{"compound": "tetragonal Y4Ga2N", "space_group": "I4/mmm", "method": "HSE", "remark": "doubtful: it includes the strain energy of another functional's geometry", "formation energy [eV/atom]": -0.92}